DFT results

Si(111) slab with every first-layer Si singly terminated by H, Si atom (in SiH3; bonded to 3 H, and to Si of the surface) of reacted SiH2 (turned into SiH3 (with H from the slab, on Si)), coverage 0.87 × 10¹⁴ cm⁻² by PBEsol ΔSCF on r²SCAN+rVV10 geometries (remark: not checked against measurements; other products may be lower) => E_B(Si 2p3/2) − E_B(Si 2p3/2 of Si bonded to 2 H in gas-phase SiH2) -3.60 eV
diffusion of oxygen atoms along the Σ9 coincidence-site-lattice symmetric tilt boundary (221)[1-10] in fcc gold by PBEsol (remark: the same calculation in r2SCAN missed its lab check) => energy difference between substitutional O and the most stable state of O there 0.42 eV, E(O_i) − E(most stable O state there) 0.00 eV
free-standing HfO2 slab (parent phase: polar orthorhombic Pca21, orientation: (011), cation layers: 4), P ∥ c, 3 H2O(ads) per face and 1 H⁺ transferred (+ face → − face) per 37 Å² cell by PBEsol on r²SCAN+rVV10 geometries (remark: not checked against measurements; the bare film is only metastable) => reaction energy ΔE_rxn for H2O uptake (per cell, bare-film reference, negative if downhill) -9.285 eV
rutile TiO2 (P42/mnm), Pt on Ti's site, net spin 1 μB at charge +1 and 0 μB at charge 0 by DD-r²SCAN + one-dimensional multiphonon theory with HSE06 coupling (remark: depends on the cell's size; the host also self-traps holes; from an extrapolated curve; near or past the s-wave limit, so it only shows fast capture; such values missed their lab check badly, and real capture can be far faster) => direct NMP hole capture cross section, 300 K, charge state 0 2e-14 cm²
Hf(OH)3-OHf(OH)3 + HF2⁻ + NH4⁺ reaction (aqueous, Hf-O cleavage, HfO2 cluster model), pathway via initial coordination of the entering group to the metal, an alternative to the lowest one located, 3 additional explicit waters, preassembled etchant at 1 mol/L by r²SCAN-D4/SMD//B3LYP-D4 (remark: this method missed its lab check; the metal has fewer neighbors than in many solids, so may react far more easily than its film; the metal may hold too few waters; ωB97M-V's barriers on metals are below measured ones; forms with a further bridge, which can be much lower, were left out) => Gibbs free energy of activation ΔG‡ at 25 °C for the greatest climb from the reactants or any previously reached minimum 47.0 kJ/mol
niobium nitride (Nb2N) (P-31m), diffusion of interstitial cadmium by PBEsol on r²SCAN geometries (remark: not checked against measurements) => E_m in the (001) plane 1.39 eV, E_m (3D), upper bound 3.13 eV, solution energy at the highest saddle point, relative to bulk Cd 8.81 eV
Cr/Pd(111) (single adatom) by transition-state theory on r²SCAN+rVV10 with PBEsol's prefactor (remark: this method missed its lab check on barriers; the slab's magnetism may be an artefact; only a scale, as the barrier is under 3 kT) => hop frequency per pathway in the easiest direction at 100 °C 1.9e+11 s⁻¹, hop frequency per pathway in the easiest direction at 250 °C 3.9e+11 s⁻¹, hop frequency per pathway in the easiest direction at 400 °C 5.7e+11 s⁻¹
magnesium oxide (MgO) (Fm-3m), PKA on the Mg sublattice, one 74 eV recoil event along [-1 0.09 0.76] in a 184-atom cell at 0 K, 6-fold coordinated by O, launched 37° from the vector to a bonded neighbour, initial line of flight passing 0.5 Å from the Mg atom 2.9 Å ahead by PBEsol on r²SCAN geometries (remark: not checked against measurements) => excess potential energy ΔE_pot over the pristine lattice at the trajectory's highest-energy snapshot 42.72 eV